With DFT (r2SCAN), we obtain for a (01-12)-oriented rhombohedral C2Mn3 surface (space group R-3c, #167) a surface energy of 1.8 J m-2.
Calculations on Cu2BeSnS4 (space group I-42m) with DFT (r2SCAN) yield a shear modulus μ of 37 GPa and an elastic modulus of 97 GPa.
With DFT (r2SCAN), we obtain for monoclinic Ga4Mn3 (space group C2/m, #12) a shear modulus μ of 39 GPa and an elastic modulus of 100 GPa.
Calculations on AuCu3-type Tl3Y (space group Pm-3m, #221) with DFT (r2SCAN) yield a ΔHf of -0.3 eV/atom.
Calculations on monoclinic BiFe2O (space group P21/m, #11) with DFT (r2SCAN) yield a magnetic moment of 0.0 μB/atom.
Calculations on BaSrNiWO6 (space group F-43m) with r2SCAN+U yield a maximum local moment m_max of 1.72 μB, a saturation magnetization of 0.00 T and an energy by which FM order is favored over the best competing order of -13 meV per magnetic atom.
With DFT (r2SCAN), we obtain for TiVO3 (space group R-3) a magnetic moment of 0.0 μB/atom.
Calculations on tetragonal CaGaN (space group P4/nmm, #129) with DFT (r2SCAN) yield a shear modulus μ of 57 GPa and an elastic modulus of 139 GPa.
With DFT (r2SCAN), we obtain for hexagonal B2Co3Sc (space group P6/mmm, #191) a compression modulus of 226 GPa.
With DFT (r2SCAN), we obtain for monoclinic Fe2Ga3Mn4 (space group C2/m, #12) an average volume per atom of 13 Å^3/atom.
With DFT (r2SCAN), we obtain for hexagonal Al3TcZr2 (space group P63/mmc, #194) a compression modulus of 143 GPa.
With DFT (r2SCAN), we obtain for triclinic BGd3O3S3 (space group P-1, #2) (remark: the magnetic order is undecided) a magnetic moment of 0.0 μB/atom.
With hybrid DFT (HSE06), we obtain for monoclinic AlNbO4 (space group C2/m, #12) a calculated Eg (direct) of 4.91 eV.
Calculations on tetragonal Ga3Os (space group P42/mnm, #136) (start: r²SCAN) with GW (G0W0 from r2SCAN) yield a calculated E_gap of 1.1 eV.
Calculations on CeMn2Si2C (space group P4/mmm) (element: C) with r2SCAN, with a core hole yield an average C 1s binding energy (core-hole method) of 282.33 eV and a site-to-site spread in C 1s binding energy (max − min) of 0.00 eV.
With r2SCAN+rVV10, we obtain for triclinic MnC4H2N8·6H2O (space group P-1, #2) a shear modulus μ of 9 GPa and an elastic modulus of 23 GPa.
Calculations on cubic Ba2CaO6Se (space group Fm-3m, #225) with hybrid DFT (HSE06) yield a calculated E_gap of 4.3 eV.
Calculations on a (212)-oriented orthorhombic GaNiSn surface (space group Pnma, #62) (non-spin-polarized) with DFT (r2SCAN) yield a surface energy of 0.8 J m-2.
Calculations on Na4TeO5 (space group P-1) with DFT (r2SCAN) yield a compression modulus of 66 GPa.
Calculations on a (10-10)-oriented hexagonal GaGe5Mn6Sc surface (space group P-6m2, #187) with DFT (r2SCAN) yield a surface energy of 1.4 J m-2.
With hybrid DFT (HSE06), we obtain for In2S3 (space group Cc) a calculated Eg (direct) of 2.13 eV, a D_calc of 3.95 g/cm3 and a formation energy ΔEcp relative to the most competing phases of 24 meV per atom. Measurements on In2S3 (β, I41/amd) find a smallest direct gap of 2.0 eV (300 K, optical) and a density of 4.63 g/cm³ (300 K).
With DFT (r2SCAN), we obtain for CaIr2Si2 (space group I4/mmm) (no spin) a shear modulus μ of 101 GPa and an elastic modulus of 247 GPa.
Calculations on hexagonal Ca3Si4 (space group P63/m, #176) with DFT (r2SCAN) yield an average volume per atom of 22 Å^3/atom.
Calculations on sarcopside Fe3O8P2 with r2SCAN+U yield a ΔHf of -2.2 eV/atom.
Calculations on tetragonal BrH4P (space group P4/nmm, #129) with r2SCAN+rVV10 yield a D_calc of 2.50 g/cm3, a formation energy ΔEcp relative to the most competing phases of -123 meV per atom and an E_coh of 2.62 eV/atom. As measured, it has a density of 2.37 g/cm³ (tetragonal, powder, X-ray density).
With DFT (r2SCAN), we obtain for a (332)-oriented tetragonal BNi2 surface (space group I4/mcm, #140) (non-spin-polarized) a surface energy of 2.5 J m-2.
Calculations on pyrochlore Lu2O7Sn2 with DFT (r2SCAN) yield a calculated E_gap of 3.5 eV.
Calculations on a (10-1)-oriented monoclinic C8F12PtS4 surface (space group P21/c, #14) with r2SCAN+D4 yield a surface energy of 0.1 J m-2.
Calculations on pyrochlore Gd2O7Sn2 with DFT (r2SCAN) yield a ΔHf of -2.8 eV/atom.
With an optimally tuned hybrid with spin-orbit coupling, we obtain for orthorhombic Ba3O7Ti2 (space group Fmm2, #42) a calculated E_gap of 4.3 eV.
With r2SCAN+rVV10, we obtain for monoclinic NiTe4Zr2 (space group Cm, #8) a D_calc of 6.83 g/cm3, a formation energy ΔEcp relative to the most competing phases of 27 meV per atom, an E_coh of 4.70 eV/atom and a DOS at the Fermi level of 0.14 per eV per atom.
Calculations on Rh2O3(II)-type Al2O3 with DFT (r2SCAN) yield a compression modulus of 256 GPa. As measured, Al2O3 (phase not stated) has a bulk modulus of 250 GPa (298 K, adiabatic).